First-principles data

| compound | symmetry | system | method | surface energy per unit area [J/m²] |
|---|---|---|---|---|
| Y$_{2}$Ge$_{3}$O$_{9}$ | P6$_{3}$/mcm | (11$\bar{2}$1)-oriented surface | DFT-r2SCAN | 0.79 |